## LaSH in No. 187, at a pressure of 12 GPa
WC results
mean electron mass: 0.35 electron masses

## CdMnTe2 in Cm, -2% biaxial strain in the (001) plane
r2SCAN results
mean electron mass: 0.91 electron masses

## SiSe2 in No. 164, +2.25% (0001) biaxial strain
M06-SX results
mean electron mass: 0.31 electron masses

## H2CdF4 in No. 12, at a pressure of 7.5 GPa
HSE06 results
mean electron mass: 0.49 electron masses

## In5Ga3Te4Se4 in No. 156
r²SCAN+D3(BJ) results
mean electron mass: 0.11 electron masses

## C4HN5 in No. 14, +2.4% (010) biaxial strain
rVV10 results
mean electron mass: 2.81 electron masses

## LiNaTa2S6 in No. 38
r2SCAN results
mean electron mass: 0.83 electron masses

## YZrTaO6 in P-31c
PBEsol results
mean electron mass: 1.17 electron masses

## C28H32ZnO9 in No. 5
MVS results
mean electron mass: 3.11 electron masses

## Pb2MgSbAs in No. 36
mBEEF results
remark: doubtful
mean electron mass: 0.40 electron masses

## Ag2CdSiS2Se2 in No. 5, uniaxially strained by -0.8% along [010]
r²SCAN+D3(BJ) results
mean electron mass: 0.17 electron masses

## Au3BrI2 in Imm2
HSE06 results
mean electron mass: 0.22 electron masses